MoSiSb (No. 107) / DFT (PBEsol) / elastic constant C13: 81.99 GPa / elastic constant C33: 201.5 GPa / elastic constant C44: 71.80 GPa / Drude plasma energy (mean over directions): 5.957 eV / Drude plasma energy (in the basal plane): 5.555 eV / Drude plasma energy (along c): 6.689 eV
InCu2BSe4 (No. 82) / SG4 / elastic constant C13: 66.52 GPa / elastic constant C33: 107.2 GPa / elastic constant C44: 38.28 GPa / Poisson's ratio (Hill average): 0.333 / longitudinal speed of sound in a polycrystal: 4.479 km/s / transverse speed of sound in a polycrystal: 2.242 km/s
ThNa2Br6 (No. 162) / HSE06+D3(BJ) / elastic constant C13: 7.32 GPa / elastic constant C33: 22.68 GPa / elastic constant C44: 5.73 GPa / Poisson's ratio (Hill average): 0.280
CsKLi2Te2 (P-3m1) / DFT (PBEsol) / elastic constant C13: 14.42 GPa / elastic constant C33: 25.66 GPa / elastic constant C44: 12.52 GPa / Poisson's ratio (Hill average): 0.246 / longitudinal speed of sound in a polycrystal: 2.982 km/s / transverse speed of sound in a polycrystal: 1.731 km/s
NiPd2CoFe2 (No. 99) / DFT (PBEsol) / elastic constant C13: 166.7 GPa / elastic constant C33: 287.8 GPa / elastic constant C44: 125.0 GPa / largest spin moment on one atom: 2.902 μB / Poisson's ratio (Hill average): 0.304 / longitudinal speed of sound in a polycrystal: 5.775 km/s
CeAgO (P4/nmm) / DFT (PBEsol) / elastic constant C13: 51.26 GPa / elastic constant C33: 108.5 GPa / elastic constant C44: 20.94 GPa / largest spin moment on one atom: 0.598 μB / Poisson's ratio (Hill average): 0.307 / longitudinal speed of sound in a polycrystal: 3.868 km/s
ZrTa (P4/nmm) / HSE03 / elastic constant C13: 96.28 GPa / elastic constant C33: 159.9 GPa / elastic constant C44: 58.78 GPa / Poisson's ratio (Hill average): 0.314 / longitudinal speed of sound in a polycrystal: 4.201 km/s / transverse speed of sound in a polycrystal: 2.189 km/s
CsMgTlF4 (I4mm) / DFT (PBEsol) / elastic constant C13: 18.78 GPa / elastic constant C33: 39.79 GPa / elastic constant C44: 4.80 GPa / Poisson's ratio (Hill average): 0.334
Sc2AgZn (P4/mmm) / DFT (PBEsol) / elastic constant C13: 69.05 GPa / elastic constant C33: 123.1 GPa / elastic constant C44: 60.29 GPa / Drude plasma energy (mean over directions): 3.567 eV / Drude plasma energy (in the basal plane): 3.820 eV / Drude plasma energy (along c): 2.999 eV
Sn2TlRbCl6 (No. 146) / DFT (PBEsol) / elastic constant C13: 10.24 GPa / elastic constant C33: 10.32 GPa / elastic constant C44: 4.39 GPa / Poisson's ratio (Hill average): 0.395 / longitudinal speed of sound in a polycrystal: 2.018 km/s / transverse speed of sound in a polycrystal: 0.841 km/s
ZnRh2Pd (No. 119) / DFT (PBEsol) / elastic constant C13: 178.6 GPa / elastic constant C33: 315.8 GPa / elastic constant C44: 116.9 GPa / Drude plasma energy (along c): 2.464 eV / resistivity times mean free path, ρλ (mean over directions): 12.21 10⁻¹⁶ Ω m² / resistivity times mean free path, ρλ (in the basal plane): 9.954 10⁻¹⁶ Ω m²
InLaMgSr (No. 99) / HSE06 hybrid DFT / elastic constant C13: 27.12 GPa / elastic constant C33: 39.52 GPa / elastic constant C44: 28.46 GPa / Poisson's ratio (Hill average): 0.265 / longitudinal speed of sound in a polycrystal: 3.482 km/s / transverse speed of sound in a polycrystal: 1.970 km/s
PdNbS2 (No. 166) / DFT (PBEsol) / elastic constant C13: 84.95 GPa / elastic constant C33: 462.3 GPa / elastic constant C44: 25.26 GPa / Drude plasma energy (mean over directions): 3.483 eV / Drude plasma energy (in the basal plane): 3.996 eV / resistivity times mean free path, ρλ (mean over directions): 23.08 10⁻¹⁶ Ω m²
Ca2RbCsAs2 (No. 99) / DFT (PBEsol) / elastic constant C13: 15.13 GPa / elastic constant C33: 35.46 GPa / elastic constant C44: 6.20 GPa / Poisson's ratio (Hill average): 0.287 / longitudinal speed of sound in a polycrystal: 3.231 km/s / transverse speed of sound in a polycrystal: 1.764 km/s
AgAuMg2 (No. 123) / DFT (PBEsol) / elastic constant C13: 75.32 GPa / elastic constant C33: 97.52 GPa / elastic constant C44: 58.90 GPa / Drude plasma energy (mean over directions): 8.217 eV / Drude plasma energy (along c): 8.201 eV / resistivity times mean free path, ρλ (mean over directions): 9.428 10⁻¹⁶ Ω m²
GaRhV (No. 107) / DFT (PBEsol) / elastic constant C13: 189.9 GPa / elastic constant C33: 218.3 GPa / elastic constant C44: 130.3 GPa / Drude plasma energy (mean over directions): 3.803 eV / Drude plasma energy (in the basal plane): 3.259 eV / Drude plasma energy (along c): 4.706 eV